{"compound": "HfB2", "space_group": "P6/mmm, No. 191", "system": "N at a vacancy trap on the Hf sublattice, nitrogen with 2 B in its first coordination shell", "method": "PBEsol on rescaled r2SCAN geometries", "remark": "not checked against measurements", "binding energy of interstitial N to the vacancy (positive if they attract, without zero-point energy) [eV]": 1.17, "binding energy of interstitial N to the vacancy (positive if they attract, with zero-point energy from r2SCAN) [eV]": 1.19}